Calculated properties

VMnCoPt intermetallic [Pmmm, #47]
functional: PBEsol
remark: doubtful
magnetic moment per atom: 0.32 μ_B/atom

Ge₂H₁₂B₂N₂ [P2₁/c, #14], at a pressure of 2 GPa
functional: LDA
calculated electronic band gap: 3.36 eV

ZnInAsSe [R3m, #160], under biaxial strain of +3% in the (0001) plane
functional: SevenNet-0 (machine-learned potential)
ΔE vs. the undeformed cell: 11.81 meV atom⁻¹
avg. in-plane stress (+ = tension): 2.199 GPa

SrHOCl [P63mc]
functional: r2SCAN
mean atomic volume: 18.6 Å³ per atom

CoPtNi3Al3 [Amm2], +0.5% biaxial strain in the (010) plane
functional: r2SCAN
mean atomic volume: 12.0 Å³ per atom

RbLi₂BrCl₂ [Immm, #71]
functional: PBEsol
bulk elastic modulus: 23 GPa

Pb₄PSbBr₂ [P2/m, #10]
functional: r2SCAN
mean atomic volume: 31.9 Å³ per atom

zinc vanadium aluminum oxide ZnVAlO₄ [Imma, #74], antiferromagnetic order between adjacent (110) planes
functional: r2SCAN
remark: doubtful
calculated electronic band gap: 0.00 eV

lanthanum indium aluminum germanide La₆In₂AlGe [F222, #22]
functional: r2SCAN
calculated density: 6.319 g/cc
⟨dNN⟩: 3.144 Å
lattice constant a: 7.338 Å
unit cell dimension b: 9.752 Å
lattice parameter c: 17.08 Å
mean bond length between the Al site and its 8 nearest neighbours: 3.226 Å

Cd₃Zn₃SSe₅ [Cm, #8]
functional: PBEsol
formation energy from the elements: -0.62 eV/atom

HfMn₃Li₈ intermetallic [P3m1, #156]
functional: MACE-MPA-0 (machine-learned potential)
remark: not the ground state
frequency of the lowest Γ-point optical mode (negative values denote imaginary frequencies): -49.54 1/cm

vanadium boride V₂B [I4/mcm, #140]
functional: r2SCAN
formation energy from the elements: -0.60 eV/atom

K4Ag3AuZr2S8 [C2], -0.8% uniaxial strain along [001]
functional: HSE06
remark: doubtful
directional harmonic mean hole mass ⟨1/mh*⟩⁻¹: 0.747 m_0

ZnSbP [P3m1]
functional: HSE06
calculated electronic band gap: 0.00 eV

CuOF [C2/m, #12], constrained to the AgOF lattice
functional: r2SCAN
⟨dNN⟩: 1.755 Å
mean bond length between the Cu site and its 6 nearest neighbours: 2.333 Å

Ta₂VFe₃ intermetallic [R3̄m, #166]
functional: r2SCAN
remark: doubtful
elastic stiffness constant C13: 108.3 GPa
elastic stiffness constant C33: 343.4 GPa
elastic stiffness constant C44: 90.83 GPa
maximum site-projected spin moment: 2.298 μB
atomic orbital magnetic moment (most magnetic element): 0.045 μB
νH: 0.268